| Formula | Space group | System | Method | Result |
|---|---|---|---|---|
| PbHg4S3Se2 | I4mm | - | GGA-PBEsol | calculated band gap Eg 0.00 eV |
| Hg4ZnSe2Te3 | I-4m2, #119 | ε_biax = +1% in the (001) plane | r2SCAN meta-GGA | lattice parameter along the a axis 4.522 Å; lattice constant c 31.24 Å; density 7.324 g cm⁻³; avg. NN distance rNN 2.711 Å; shortest Se–X distance (X in the first shell) 2.710 Å; maximum distance from Se to its first-shell neighbors 2.711 Å |
| Co16NiFe | C2/m, #12 | - | GGA-PBEsol | mean density of states in a window of roughly ±0.4 eV centred on EF 1.124 states/eV per atom; spin polarization near the Fermi level -57.16 %; largest local magnetic moment (spin contribution) 2.544 Bohr magnetons |
| GaRu8Ge2 | Immm, #71 | - | PET-OMat-S (machine-learned potential) | lowest optical phonon frequency at Γ (imaginary shown as negative) -41.47 cm-1 |
| In4AgI5 | R-3m, #166 | - | r2SCAN meta-GGA | single-crystal elastic constant C13 16.77 GPa; single-crystal elastic constant C33 25.71 GPa; single-crystal elastic constant C44 10.69 GPa; Voigt-Reuss-Hill Poisson ratio ν_VRH 0.410; longitudinal wave velocity of the polycrystalline aggregate 2.145 km s⁻¹; S-wave velocity of the polycrystalline material 0.837 km s⁻¹ |
| Ba2Os2O7 | Fd-3m | - | PET-OMat-S (machine-learned potential) | Voigt–Reuss–Hill shear modulus 70.24 GPa; VRH Young's modulus 183.9 GPa; single-crystal elastic constant C11 226.7 GPa; single-crystal elastic constant C12 127.2 GPa; single-crystal elastic constant C44 88.52 GPa; Voigt-Reuss-Hill Poisson ratio ν_VRH 0.309 |
| CoAl3 | P63/mmc | +1.5% uniaxial strain along [0001] | r2SCAN meta-GGA | mean strain normal to the load axis -0.152 % |
| SnPb5SeTe5 | Cm | - | TPSS | calculated smallest direct gap 0.654 eV |